Computed values

We ran LDA on a neutral Al vacancy in GaAlN2 (space group P3m1) (36-atom cell, from the pure elements) and found that its defect formation enthalpy ΔH$_{f}$ is 10.13 eV. When neutral W on the Zr site in ZrW$_{2}$ (space group Fd-3m, no. 227) (24-site supercell, μ_W at the W-rich limit) is calculated with PET-OMat-S (machine-learned potential), the defect formation enthalpy ΔH$_{f}$ is 1.14 eV.